compound	symmetry	system	method	remark	result
gaseous Ti(iPr)Cl3	-	name: trichloro(isopropyl)titanium	G0W0@ωB97X-D3(BJ)//ωB97X-D3(BJ)	not checked against measurements	binding energy of occupied level 7 (counted from the highest, with levels of like energy grouped) 13.0 eV; binding energy of occupied level 8 (counted from the highest, with levels of like energy grouped) 13.4 eV; binding energy of occupied level 9 (counted from the highest, with levels of like energy grouped) 14.3 eV; binding energy of occupied level 10 (counted from the highest, with levels of like energy grouped) 14.8 eV; binding energy of occupied level 11 (counted from the highest, with levels of like energy grouped) 15.6 eV; binding energy of occupied level 12 (counted from the highest, with levels of like energy grouped) 16.1 eV
hydroxylated wurtzite ZnO(0001), with 5.6 bridging OH per nm²	-	surface Zn atom (bonded to 4 O; 1.3 Å below the adsorbate-free surface's top heavy atom; one of 2 alike) beside intact adsorbed N2H4, coverage 0.92 per nm²	r2SCAN ΔSCF on r2SCAN+rVV10 geometries	the slab has an unscreened polarization field; the slab's own field lowers the top's lines by roughly 0.2 eV against the substrate's; its calibration, in a metal, may not carry over; a bond of the surface opens	core-level Zn 2p3/2 binding energy (from the vacuum level of the adsorbate-free surface, calibrated to one measured line) 1024.60 eV
WS2	P63/mmc	2H phase, sheared along [2-1-10] on (0001), remaining stresses zero	r2SCAN+rVV10	-	shear modulus (at small strain) 16.7 GPa
alpha-Ga2O3	R-3c	interstitial Pt	r2SCAN with HSE06 band edges	a lower state may be missing	lowest stable charge 0.00 e
2H-MoTe2	P63/mmc	Pd interstitial	r2SCAN+rVV10	-	Bader charge of the Pd atom (defect charge 0) -0.31 e
the reaction BH2OC(CH3)(CHC(CH3)(O))* → BHOC(CH3)(CHC(CH3)(O))* + H* on Mo(110)	-	-	harmonic transition-state theory on rev-vdW-DF2	this method missed its lab check on barriers; a lower, chelated state may have been missed	log10 of the forward rate constant in s⁻¹ (200 °C) 11.0; log10 of the forward rate constant in s⁻¹ (300 °C) 11.6; log10 of the forward rate constant in s⁻¹ (400 °C) 12.0
SiH2I2/Si-terminated NiSi2(111) with an Cl precoverage of 8.7 nm⁻²	-	supercell area of 1.15 nm²	rev-vdW-DF2	the surface itself rearranges	net Bader charge on the adsorbate 0.04 e; work function change on adsorption 0.00 eV; highest harmonic wavenumber of the adsorbate 2204 cm-1
a Si dangling bond (backed by three Si) with added Cl near the interface of Al2O3 on Si(001)	-	0.6 Å into the Si from interface 2, the lower (001) face of Si against Al2O3	DFT-r2SCAN	one site in one model; shallow levels aren't counted; a lower structure may be missing	stable charge across the gap of Si 0.00 e
α-quartz SiO2(0001) with 9.7 geminal silanols per nm²	-	etch step (*O)2SiF2 + HF(g) → (*O)SiF3 + *OH (HF breaking the Si-O back bond, with a neighbouring group of the surface as the proton's relay), 1.44 nm² cell	ωB97M-V//r2SCAN+rVV10	r2SCAN+rVV10 missed its lab check on barriers; a higher saddle may lie on the way; the saddle covers only a later part of the step	activation barrier (from the adsorbed state) 1.23 eV
gas-phase dissociative electron attachment e⁻ + SbH2(NHtBu) → SbH(NHtBu)⁻ + H	-	-	B2GP-PLYP-D3(BJ)//ωB97X-D3(BJ)	not checked against measurements	thermochemical threshold energy at 0 K 1.52 eV
bare W(110)	-	C atom (in CH3; bonded to 3 H, and to 3 W of the surface) of the adsorbed product of the step AlMe2(OiPr) → AlMe(OiPr)* + Me*, coverage 0.88 per nm²	RPBE ΔSCF on r2SCAN+rVV10 geometries	its lab check passed, but had no case like this; the product may have lower forms	core-level C 1s binding energy (from the Fermi level, calibrated to one measured line) 284.54 eV
the reaction Si2H6* → 2 SiH3* on Si-terminated CoSi2(111) precovered with 2.7 (Cp) per nm²	-	1.49 nm² cell	optB88-vdW//rev-vdW-DF2	the same calculation in rev-vdW-DF2 missed its lab check on clean surfaces' barriers; the barrier may be far too high, as the path may not begin at the reactant's lowest pose; the layer rearranges into a higher form than its reference, and a lower one may exist; the search may have missed a lower arrangement of the layer; the clean surface's cell may differ in width	energy of the transition state less that on the clean surface, both relative to the gas 0.40 eV
added Rh atom in a-TeO2	-	defect charge -1, E_F at mid-gap, mean over cells (lowest-energy site in each)	DFT-r2SCAN	not checked against measurements; a learned potential made the glass	solution energy (against bulk Rh) 0.99 eV; solution energy (against a free Rh atom) -4.42 eV
acetic acid adsorbed on GaN(0001), with H on three in four of the top Ga atoms	-	molecular adsorption, coverage 0.95 nm⁻²	HSE06-D3//r2SCAN+rVV10	not checked against measurements; the slab has an unscreened polarization field; at best metastable, as a reacted form is lower in r2SCAN+rVV10	adsorption energy (negative if bound) -1.64 eV
TiAlN2	I41/amd	Re on Al's site, an ordered alloy	PBEsol on r2SCAN geometries	not checked against measurements	solution energy (against bulk Re and bulk Al) 2.43 eV
shorted metal-ferroelectric-metal structure of Pca2_1 Hf0.5Zr0.5O2(001) with W(110) as top and bottom electrodes	-	8 cation planes thick, ordered alloy, bcc W strained to fit the film, abrupt single-domain model, polarization counted from cubic fluorite, with Ti in place of the metal of the electrode's first plane at its top interface, polarized away from the top interface, planes counted from the interface that the polarization points away from	r2SCAN+rVV10	not checked against measurements	density of states at the Fermi level in cation plane 1 0.14 per eV per cation; density of states at the Fermi level in cation plane 2 0.0057 per eV per cation; density of states at the Fermi level in cation plane 3 0.00051 per eV per cation; density of states at the Fermi level in cation plane 4 4.1e-05 per eV per cation; density of states at the Fermi level in cation plane 5 4.9e-05 per eV per cation; density of states at the Fermi level in cation plane 6 0.00055 per eV per cation